Calculated properties

- W_Ga-H complex near the a-HfO2/a-InGa3Zn2O8 interface, 1.5 Å into the amorphous InGa3Zn2O8 from interface 1: HSE06 hybrid DFT (remark: one site in one model; includes a wider rearrangement of the stack; not checked against measurements) binding energy versus interstitial H 4.9 Å into amorphous InGa3Zn2O8, positive if bound, p-type limit with E_F at the a-InGa3Zn2O8 VBM 0.45 eV, binding energy relative to interstitial H 4.9 Å into amorphous InGa3Zn2O8, bound positive, Fermi level at the amorphous InGa3Zn2O8 conduction band edge 0.45 eV